- anatase TiO₂ [I4₁/amd], P = 9 GPa: PBEsol lattice parameter along the a axis 3.752 Å, unit cell dimension c 9.221 Å, mass density 4.087 g/cm3, mean nearest-neighbor separation 1.908 Å, avg. NN distance at the Ti site (6 neighbors) 1.924 Å [experiment: TiO2 (anatase, I41/amd) at ambient pressure: a = 3.785, c = 9.513 Å (powder, diffraction database), density = 3.9 g/cm³ (specific gravity)]